Computed values

| Compound | Case | Theory | Remark | Arrhenius activation energy referenced to the adsorbed state at 250 °C [eV] | log10[k(250 °C)/s⁻¹] for the adsorbed precursor state reacting | lg(k_rev/s⁻¹), T = 250 °C | Arrhenius activation energy for desorption of the gaseous product at 250 °C [eV] | 250 °C desorption rate constant of the gaseous product, as log10(k/s⁻¹) | log10 γ (γ = reaction probability per collision) at 250 °C |
|---|---|---|---|---|---|---|---|---|---|
| methylated amorphous SiO2 (a model of SiOCH), with 2.8 Si-CH3 and 1.4 OH per nm² | reaction O-H* + Ru(EtCp)2 → O-Ru(EtCp)* + EtCpH (Ru(EtCp)2 = bis(ethylcyclopentadienyl)ruthenium) at a full inhibitor layer of butanoic acid (bound by nPrCOOH + OH* → C4H7O2* + H2O; 0.7 per nm²), 1.45 nm² cell, gas at 10 Pa | transition-state theory on HSE06-D3(BJ)//r2SCAN+rVV10 | not checked against measurements; one patch of a glass that a learned potential made; the slab may have a lower form; with estimated vibrations | 2.51 | -11.0 | 8.4 | 1.20 | 7.6 | -23.7 |